DFT results

r2SCAN gives the (102) surface of W2C in Pbcn a workfunction of 4.83 eV. In experiments on W2C (phase not stated), the work function is 3.8 eV.